{"compound": "InGeCrF6", "space_group": "P3", "system": "on the lattice of InSnCrF6", "method": "LDA+U+SOC", "total magnetic moment per atom [μ_B/atom]": 0.33}
{"compound": "monoclinic Ni3CoFe", "space_group": "Cm", "method": "HSE06 hybrid DFT", "remark": "doubtful: the cell isn't fully relaxed", "total magnetic moment per atom [μ_B/atom]": 1.49}
{"compound": "hexagonal BiTiS2", "space_group": "P-6m2", "method": "r2SCAN meta-GGA", "total magnetic moment per atom [μ_B/atom]": 0.21}
{"compound": "rhombohedral CeRbS2", "space_group": "R-3m", "system": "+2.4% uniaxial deformation along [1-100]", "method": "B1WC", "total magnetic moment per atom [μ_B/atom]": 0.25}
{"compound": "orthorhombic FeScO3", "space_group": "Amm2", "method": "HSEsol", "remark": "not the ground state", "total magnetic moment per atom [μ_B/atom]": 1.00}
{"compound": "tetragonal BiCe2O2", "space_group": "I4/mmm", "method": "PBEsol+SOC", "total magnetic moment per atom [μ_B/atom]": 0.20}
{"compound": "Fe3Zn", "space_group": "R-3m", "method": "r2SCAN+rVV10", "total magnetic moment per atom [μ_B/atom]": 1.93}
{"compound": "L12 Pt3Mn", "method": "r2SCAN meta-GGA", "total magnetic moment per atom [μ_B/atom]": 1.16, "measured": "saturation moment per atom = 1.01 μB (Cu3Au type, 0 K, ordered state)"}
{"compound": "tetragonal Pt5NiTi", "space_group": "P4/mmm", "method": "AM05", "total magnetic moment per atom [μ_B/atom]": 0.17}
{"compound": "Sc3VO4Br4", "space_group": "Fmm2", "system": "at 6 GPa", "method": "rVV10", "total magnetic moment per atom [μ_B/atom]": 0.17}
{"compound": "cubic SnCo2Mn", "space_group": "Fm-3m", "system": "-3% uniaxial deformation along [110]", "method": "DFT (PBEsol)", "total magnetic moment per atom [μ_B/atom]": 1.25, "measured": "unstrained SnCo2Mn (Fm-3m): saturation moment per atom = 1.27 μB"}
{"compound": "tetragonal PdPtFe2", "space_group": "P4/mmm", "system": "biaxial ε_∥ = +0.8%, (001) plane", "method": "vdW-DF", "total magnetic moment per atom [μ_B/atom]": 1.68}
{"compound": "cubic SnMn", "space_group": "P213", "system": "lattice fixed to that of MnGe", "method": "HISS", "total magnetic moment per atom [μ_B/atom]": 1.83}
{"compound": "1T-VSe2", "space_group": "P-3m1", "system": "+0.8% biaxial strain in the (0001) plane", "method": "MN15-L", "total magnetic moment per atom [μ_B/atom]": 0.35}
{"compound": "tetragonal Ni4Mn3Co", "space_group": "P4/mmm", "method": "DFT (PBEsol)", "remark": "not the ground state", "total magnetic moment per atom [μ_B/atom]": 0.96}
{"compound": "PdPt5Fe2", "space_group": "I4/mmm", "method": "WC", "remark": "not the ground state", "total magnetic moment per atom [μ_B/atom]": 1.07}